{"compound": "gas-phase oxidative addition Ru(chd)(CO)2 + H2O → RuH(chd)(OH)(CO)2", "system": "chd: 1,3-cyclohexadiene", "method": "ωB97X-V", "remark": "a species has a lower, rearranged form", "r_O–H (broken bond, product geometry) [Å]": 3.03, "Mayer's bond order for the ruptured oxygen-hydrogen bond in the reaction product": 0.00, "newly formed Ru–O bond distance in the product [Å]": 1.96, "product Mayer bond order for the newly created Ru–O bond": 0.78, "newly formed Ru–H bond distance in the product [Å]": 1.55, "product Mayer bond order for the newly created Ru–H bond": 0.92}
{"compound": "the transition state of the gas-phase oxidative addition Ru(C6H6) + CH3OH → RuH(C6H6)(CH3O)", "system": "triplet path", "method": "ωB97X-D3(BJ)", "length of the breaking O–H bond [Å]": 1.40, "MBO of the breaking O–H bond": 0.36, "forming Ru–O bond length [Å]": 2.06, "Mayer bond index for the forming Ru-O bond": 0.48, "forming Ru–H bond length [Å]": 1.65, "Mayer bond index for the forming Ru-H bond": 0.59}
{"compound": "transition state of the gas-phase oxidative addition Ir(acac)(cod) + H2O → IrH(acac)(cod)(OH)", "system": "singlet path; acac: acetylacetonate, cod: 1,5-cyclooctadiene", "method": "ωB97X-D3(BJ)", "length of the breaking O–H bond [Å]": 1.42, "MBO of the breaking O–H bond": 0.34, "forming Ir–O bond length [Å]": 2.14, "Mayer bond index for the forming Ir-O bond": 0.58, "forming Ir–H bond length [Å]": 1.62, "Mayer bond index for the forming Ir-H bond": 0.59}